Simulation summary

insertion TiBr4(g) + SiHCl(g) → Ti(SiHBrCl)Br3(g) | CCSD(T)//ωB97X-D3(BJ) (remark: the same calculation in ωB97M-V missed its lab check on transition metals' reaction enthalpies) | reaction enthalpy ΔHr (298 K) -117.3 kJ mol⁻¹